At the r2SCAN+rVV10 level, Cu2ZnGeTe2Se2 (space group C2, #5) shows a ΔEf of -0.3 eV/atom. According to r2SCAN+rVV10, MgHgSe2 (space group I-42d) has a ΔEf of -0.8 eV/atom. According to HSE, SmV2O6(IO3) (space group Pbcm, #57) (remark: 4f levels left out) has a theoretical direct band gap of 3.89 eV. According to r²SCAN, Ba2Pt (space group R-3m) has a ΔEf of -0.7 eV/atom. At the HSE level, TlCuTiSe3 (space group P21/m, #11) shows a cell volume per atom of 23 A^3/atom. At the r2SCAN+rVV10 level, La3Ga3Al (space group C2/m) shows a ρ of 6.03 g/cc, an E_hull (compound itself excluded from the hull) of 17 meV/atom, a cohesive energy Ec of 4.32 eV/atom and a Fermi-level density of states of 0.58 per eV per atom. According to G₀W₀@r2SCAN, with spin-orbit coupling where it matters, at 300 K, wurtzite beryllium telluride (space group P63mc, #186) has a valence-band density of states mass from G₀W₀ of 0.37 m0. According to r2SCAN+rVV10, BaSCl (space group Immm, #71) has a cell volume per atom of 32 A^3/atom. At the perturbation theory (r2SCAN) level, LaZn3As3 (space group Pnma, #62) shows an ε∞ used in AMSET of 15.3. At the r2SCAN+U level, MgNi9O10 (space group P-1, #2) shows a shear modulus G of 111 GPa and an E of 282 GPa. At the r²SCAN level, Heusler Ni2MnGe shows a largest atomic magnetic moment of 3.68 μB, a net magnetization of 1.06 T, a Fermi-level spin polarization magnitude of 22 % and a min(E_non-FM) − EFM of 83 meV per magnetic atom. According to Meep, on r2SCAN, Fe4CoAl5 (space group P4/mmm, #123) has a wire-grid polarisation extinction ratio for 193 nm light of 24.8 dB and a TM transmittance of the wire-grid polarizer at 193 nm of 31 %. According to r2SCAN+U, Dy2NiTcO6 (space group P21/c, #14) has a ρ of 8.39 g/cc and an E_hull (compound itself excluded from the hull) of -7 meV/atom. According to GW (G₀W₀@r2SCAN), Rb2CuTaS4 (space group Fddd, #70) (start: r²SCAN) has a theoretical energy gap of 3.8 eV. According to G₀W₀@r2SCAN (with r2SCAN's spin-orbit coupling added), MgGa2SiN4 (space group I-42m, #121) has a theoretical G0W0+SOC direct band gap of 4.87 eV and a theoretical direct QP gap minus fundamental QP gap (G_0W_0, SOC included) of 0.19 eV. According to r²SCAN, ErCo2Si2 (space group I4/mmm) has a hyperbolic bandwidth of 0.00 eV, a CIELAB chroma of 7, a CIELAB lightness of 72, an a* (redness/greenness) of 6, a b* (yellowness/blueness) of 4 and a plasma energy (minimum over polarisation directions) of 3.50 eV. At the HSE level, rutile titanium dioxide shows a theoretical energy gap of 3.4 eV. Experiment gives it a band gap of 3.02 eV (rutile). At the r²SCAN level, V2NH (space group R-3m, #166) shows a ρ of 6.06 g/cc, an E_hull (compound itself excluded from the hull) of -3 meV/atom, a cohesive energy Ec of 4.96 eV/atom and a Fermi-level density of states of 0.43 per eV per atom. According to r²SCAN, Cu2BeGeSe4 (space group I-4, #82) (remark: without LO-TO splitting) has an ω_max(Γ) of 468 cm^-1. At the HSE level, spinel ZnGa2O4 (space group Fd-3m) shows a theoretical energy gap of 4.4 eV. At the r²SCAN level, Zr4SiC3 (space group P63/mmc, #194) shows a CIELAB a* − b* of -1.9. At the r²SCAN level, orthorhombic perovskite YGaO3 shows a high-frequency dielectric constant ε∞ (r2SCAN) of 4.20. According to r²SCAN, a (102) slab of CaPtAl (space group Pnma, #62) has a surface energy γ of 1.1 J m-2. According to r2SCAN+rVV10, La3ZnSi2 (space group Pnma) has a cell volume per atom of 26 A^3/atom. At the r2SCAN+rVV10 level, a (01-15) slab of Bi8Se9 (space group R-3m, #166) (remark: perhaps lowered by a distortion) shows a surface energy γ of 0.5 J m-2. According to G₀W₀@r2SCAN, HfTi3N4 (space group Pm-3m, #221) has an inelastic lifetime τ of 2 eV electrons in the G0W0 approximation of 2.4 fs, a G0W0 electron inelastic mean free path at 2 eV of 0.5 nm, a G0W0 electron inelastic mean free path at 5 eV of 0.272 nm, a τh at 2 eV (G₀W₀) of 3.9 fs and an inelastic mean free path (IMFP) of 2 eV holes from G₀W₀ of 3.0 nm. According to r2SCAN+rVV10, Mg3HgS4 (space group P-43m, #215) has a κL along the highest-κ direction at 300 K (r2SCAN, BTE) of 5.15 W/m·K. At the r²SCAN level, a (110) slab of beta-VTeO4 shows a surface energy γ of 0.5 J m-2. According to HSE, Bi2Sn3Se6 (space group R-3m, #166) has a theoretical direct band gap of 0.43 eV. According to r²SCAN, a (010) slab of La7Ta3W4O30 (space group P-1, #2) has a surface energy γ of 0.5 J m-2. According to Ziman's formula (on r2SCAN's electron-phonon coupling, with PBEsol's spin-orbit correction), Y2Th (space group R-3m) has a d ln ρe-ph/dT at T = 300 K (r2SCAN, SOC-corrected where applicable) of 0.345 % per K. According to r2SCAN+U with independent particles and r2SCAN+U's gap, at long wavelengths, Cu2CoSiO5 (space group C2/m) has a long-wavelength birefringence in the independent-particle approximation of 0.075 and a static refractive index in the independent-particle approximation of 2.00.